LAK on r²SCAN geometries predicts that a Zn atom (bonded to 4 O; 3.95 Å from the defect) at interstitial H (charge -1; as H on metal; nearest metals In at 1.8 Å, In at 2.0 Å, In at 2.9 Å, Zn at 3.0 Å and Zn at 3.0 Å) in amorphous In-Ga-Zn oxide (In:Ga:Zn = 1:1:2) (remark: such values missed their lab check; a learned potential made the glass; usually not the lowest form at this charge; includes a lasting rearrangement of the glass) has a zinc-67 quadrupolar coupling C_Q of -22.7 MHz.
HSE06+D3(BJ) gives a Se vacancy near the interface of h-BN on monolayer WSe2 (1.6 Å from interface 2 on the monolayer WSe2 side, 3-fold W-coordinated site) (remark: one site in one model) an integrated spin density in charge state -2 of 0.00 μ_B and a shortest W···W separation across the vacancy, charge state -2 of 3.19 Å.
TASK on r²SCAN geometries gives Zn-doped GaN (P63mc, 2.78% of Ga sites substituted, 1.2×10²¹ cm⁻³) (non-SOC calculation, ordered array of neutral impurities, host at its undoped r2SCAN lattice constants) (remark: not checked against measurements) a penetration of the Fermi level into the valence band of the impurity-free host with as many holes in a uniform negative background of 0.163 eV.
r²SCAN on r²SCAN+rVV10 geometries predicts that one H2 molecule in InGaZnO4 (amorphous) (at the bottleneck in one glass model, encircled by 2 Ga, 1 In, 1 Zn and 4 O atoms, centred 1.75 Å from the closest atom of the undistorted host, tightest contact 1.88 Å from guest H to host O) (remark: not checked against measurements; a learned potential made the glass; for the intact gas, which may also react with the glass; a lower path may be missing) has a permeation energy barrier ΔE_perm (top of the easiest pathway through the glass, with the free gas as zero) of 1.89 eV and a migration barrier from the lowest-energy site to the highest saddle point on the most favorable path through the glass of 1.57 eV.
r²SCAN+rVV10 predicts that SiH3(NMe2) adsorbed on α-cristobalite SiO2(101) with 4.9 F per nm² (coverage 0.61 × 10¹⁴ cm⁻², molecular state) has a sum of the net atomic Bader charges over the adsorbate of 0.03 e and a ΔE_vac on adsorption of -0.10 eV.
GGA-PBEsol predicts that wurtzite-structure AlN containing 12.5 at.% zinc and 12.5 at.% hafnium relative to total cations (0 GPa, Al36Zn6Hf6N48 quasirandom supercell, single configuration) (remark: the same calculation in r2SCAN+rVV10 missed its lab check) has an ordinary component of the high-frequency dielectric tensor, E ⊥ c of 5.28 and an ε∞,∥ of 5.62.
rev-vdW-DF2 predicts that the TiSi(210) surface reaction SiClCH3* → SiCH3* + Cl* (Si-terminated slab, cell edges b < c < a) (remark: not checked against measurements) has a ΔE of reaction with adsorbates at infinite separation of 0.16 eV.
DD-PBE0 on HSE06 geometries predicts that the C–N complex (C_Al–N_O) in sapphire (Al2O3) (charge -1, spin 1/2, about C1 symmetry, nucleus: Al with 5 O at 1.76 to 2.08 Å and 1 N at 1.99 Å, 2.96 Å from the atom with the most spin) (remark: this charge is never the stable one; the isotropic part lacks core polarization) has an isotropic hyperfine parameter a for ²⁷Al of 64.5 MHz and a ²⁷Al anisotropic hyperfine constant b (A∥ = a + 2b) of 3.80 MHz.
ωB97X-D3(BJ) gives gaseous AlMe(iBu)⁺ (singlet, cation of: isobutyl(methyl)aluminium) a center–ligand internuclear distance R(Al–C) of 1.908 Å and a ∠C–Al–C of 174 °.
rev-vdW-DF2 gives an interstitial H atom beneath the NiSi2(111) surface with Si termination (H areal density 2.0 nm⁻², energetically preferred site in the top 2.58 Å of the solid) (remark: this method missed its lab check on pure metals) an incorporation energy of H with μ_H = ½ E(H2) (gas-phase molecule, negative if exothermic) of 1.10 eV and an energy relative to the adsorbed state H* of 1.40 eV.
transition-state theory on r²SCAN+rVV10 gives MoCl5 adsorbed on a full inhibitor layer of (dimethylamino)trimethylsilane (bound by SiMe3(NMe2) + H* → SiC3H9* + C2H7N; 2.8 per nm²) on native copper oxide modeled as Cu2O(100) with 5.6 bridging OH nm⁻² (in-plane cell area 1.43 nm², pressure of the gas 10 Pa) (remark: not checked against measurements; its electronic state is in doubt; the adsorbed precursor is ionized, so this holds only at about one per cell; with estimated vibrations) a log10(θ) at adsorption-desorption equilibrium for the intact molecule, 400 °C, reactions ignored of -5.8.
PBEsol on rescaled r²SCAN geometries gives TiAl in P4/mmm (indices of the four-atom cell) (remark: not checked against measurements) an area-normalized bulk ballistic conductance G_bal/A along [001] at 300 K of 0.742 ×10¹⁵ S/m².
a collision-limit estimate on r²SCAN-D4//PBE0-D3(BJ) gives the gas-phase reaction Cr(CO)5(NMe3) → Cr(CO)5 + NMe3 (remark: not checked against measurements) a maximum possible log10 k∞ at 200 °C, k∞ in s⁻¹ of 5.5, a maximum possible log10 k∞ at 300 °C, k∞ in s⁻¹ of 8.0 and a maximum possible log10 k∞ at 400 °C, k∞ in s⁻¹ of 9.7.
RPBE gives the junction between the tantalum-terminated (111) face of rock-salt TaN and the (111) face of face-centered cubic copper (stacking from bottom to top, 9:13 coincidence cell, strain ≤ 1.2%, close-packed rows rotated by 14° from one crystal to the next) (remark: the same calculation in r2SCAN missed its lab check; an idealized interface) a Cu-on-TaN work of adhesion of 3.27 J/m^2.
LAK + Boltzmann transport with a constant relaxation time gives Hf2Rh in Fd-3m (r2SCAN structure) (remark: the same calculation in r2SCAN missed its lab check on Hall coefficients for a constant mean free path; the mean Hall coefficient's sign depends on the scattering that is assumed; may not be converged) an ordinary RH at 295 K (low-field limit, negative if electron-like) of 1.76 ×10⁻¹⁰ m³/C.
ωB97X-D3(BJ) predicts that gaseous Me2O (name: dimethyl ether) has a vibrational zero-point energy of 2.185 eV.
optB86b-vdW gives 1L-GaS on polar 1L-Ga2S3 (α-In2Se3 type) (1×1 top layer, 1×1 polar bottom layer strained to fit, its intrinsic dipole pointing to GaS above its fourfold side) (remark: not checked against measurements) a conduction band minimum of GaS relative to the vacuum level below the polar layer of -5.395 eV.
r²SCAN+rVV10 predicts that wurtzite AlN with Ca on 8.33% of the cation sites and Ti on 8.33% of the cation sites ((0001) film at +1% biaxial strain, one quasi-random Al40Ca4Ti4N48 cell, single domain) has a clamped-ion piezoelectric constant e33 of -0.44 C/m², an ionic contribution to the piezoelectric coefficient e33 of 2.36 C/m² and a C33 (clamped-ion) of 405 GPa.
RPBE on r²SCAN+rVV10 geometries gives one Ni atom on free-standing pristine monolayer WSe2 in the 1H phase, under 6% biaxial tension (remark: not checked against measurements) a permeation barrier across the sheet, referenced to the landing site of 0.79 eV.
r²SCAN + transition-state theory with r²SCAN vibrations gives tetragonal SiZr2 in I4/mcm (exactly stoichiometric) (remark: this method missed its lab check on diffusion in compounds; a lower path may exist) an activation energy for net-transport (non-tracer) diffusion of whole formula units in the basal plane at 300 °C of 5.58 eV, a log10 of the mass-transport (not tracer) diffusion coefficient of whole formula units in cm²/s at 100 °C in the basal plane of -75.2, a log10 of the mass-transport (not tracer) diffusion coefficient of whole formula units in cm²/s at 300 °C in the basal plane of -48.9, a log10 of the mass-transport (not tracer) diffusion coefficient of whole formula units in cm²/s at 400 °C in the basal plane of -41.6, a basal-plane Arrhenius prefactor of the formula-unit diffusivity for net mass transport, non-tracer of 1 cm²/s and a basal-plane activation volume for net diffusive transport of whole formula units (not tracer diffusion) of 1.17 atomic volumes.
LAK on r²SCAN geometries gives an O atom (bonded to 2 In and 1 Ga; 3.34 Å from the defect) at an O vacancy (charge 0; the missing O was bonded to 1 In and 2 Ga; nearest metals Ga at 1.4 Å, Ga at 1.6 Å, In at 2.6 Å, In at 3.8 Å and In at 3.9 Å) in amorphous In-Ga-O with In:Ga = 1:1 (remark: such values missed their lab check; a learned potential made the glass) a C_Q(¹⁷O) of 3.38 MHz.
rev-vdW-DF2 gives Ni(iPr-dad) adsorbed on Ni/Si-terminated NiSi(111) (iPr-dad: 1,4-diisopropyl-1,4-diazabutadiene) a Bader net charge Q_ads of -1.25 e, an adsorption-induced work function shift Δφ for a surface area of 1.54 nm² per adsorbate of -1.02 eV and a highest harmonic wavenumber of the adsorbate of 3066 cm⁻¹.
r²SCAN+rVV10 predicts that Zn/Si co-doped zinc-blende AlN (4.17% Zn and 4.17% Si, as fractions of cation sites) (0 GPa, Al44Zn2Si2N48 quasirandom supercell, single configuration) has an effective coordination number around N of 3.9 and a mean bond length of nitrogen atoms of 1.884 Å.
PBE0-D3(BJ)//ωB97X-D3(BJ) predicts that gaseous MoF3⁺ (triplet, cation of: molybdenum trifluoride) (remark: the singlet is spin-contaminated, so the true gap is probably about twice this) has a ΔE(triplet → singlet) excluding zero-point energy of 0.32 eV.
RPBE on rescaled rev-vdW-DF2 geometries gives the IrAl(110) slab with one Ni atom substituted at the Al site 4.4 Å below its Al/Ir-terminated surface (remark: the same calculation in rev-vdW-DF2 missed its lab check on pure metals) a substitutional defect formation energy E_f (μ_Ni from ferromagnetic bulk Ni, μ_Al from bulk Al) of 2.27 eV.
r²SCAN on r²SCAN+rVV10 geometries predicts that one H2O molecule in Al2SiO5 (amorphous) (diffusion bottleneck in a single cell, its center 1.8 Å from the closest atom of the guest-free glass, closest contact d(H–O) = 1.56 Å) (remark: not checked against measurements; a learned potential made the glass; bonds of the glass change; for the intact gas, which may also react with the glass) has a permeation energy barrier ΔE_perm (top of the easiest pathway through the glass, with the free gas as zero) of 0.96 eV and a migration barrier from the lowest-energy site to the highest saddle point on the most favorable path through the glass of 2.46 eV.
rev-vdW-DF2 predicts that an ordered monolayer of the phosphonic acid C6H7O3P (R-PO(OH)2 → RPO3H* + H*, R = phenyl, H* on a surface anion) on bare monoclinic WO3(001) (3.69 molecules per nm², 2 per cell) (remark: this kind of calculation missed its lab check; such changes were mostly too negative; protons moved, so the layer isn't quite the equation's product) has a coating-induced work function change Δφ from the vacuum level shift under flat-band conditions of -2.16 eV.
dielectric-dependent range-separated hybrid r²SCAN predicts that Co_Pt in free-standing monolayer 1T-PtSe2 has a highest thermodynamically stable charge state of 0.00 e and a lowest stable charge state of -1 e.
HSE gives O vacancy with added N near the amorphous Al2O3/amorphous InGaZn4O7 interface (z = 2.2 Å into amorphous InGaZn4O7, with z = 0 at interface 1) (remark: one site in one model) an integrated spin density in charge state +1 of 2 μ_B, a shortest bond length of the N atom, to Zn, charge state +1 of 2.013 Å, a net atomic charge on the N atom from IAO population analysis, charge state +1 of -0.89 e and a maximum on-site spin moment from Hirshfeld partitioning, on N, charge state +1 of 1.40 μ_B.
r²SCAN+rVV10 predicts that a slab of AlN(0001) passivated with NH2 on ¾ of its uppermost Al atoms and NH3 on the remaining ¼, after one-for-one replacement of NH2 by F to a coverage of 6.0 F/nm² (periodic surface cell, 1.00 nm² in area) (remark: the polar slab has an unscreened field) has a Q_Bader (mean, before modification) of surface Al that ends up bonded to 1 added F of 2.50 e, an avg. Bader partial charge, surface Al carrying 1 added F, after modification of 2.53 e, a dbb(Al–N), mean over intact back bonds, before modification, surface Al bonded to 1 added F of 1.898 Å and an average backbond length to N after the modification for surface Al bound to 1 of the added F (intact backbonds only) of 1.887 Å.
RPBE on r²SCAN+rVV10 geometries gives a short-circuited Pt(111)/wurtzite Al0.67Sc0.33N(0001)/Pt(111) capacitor (8 cation planes thick, ordered alloy with zigzag chains of the rarer cation, fcc Pt strained to fit the film, abrupt single-domain model, with Mg in place of all the outermost cations at its top interface, polarized away from the top interface) (remark: not checked against measurements) an n-type Schottky barrier shift at the top interface with respect to the stoichiometric case of 0.23 eV.
rev-vdW-DF2 predicts that CH3CH(CH3)CH3/ε-TaN(10-11) (N-terminated surface) has a d_min(C–Ta), adsorbate C to surface Ta of 2.67 Å, a d_min(H–Ta), adsorbate H to surface Ta of 2.22 Å and a C-C bond length of the adsorbed species of 1.53 Å.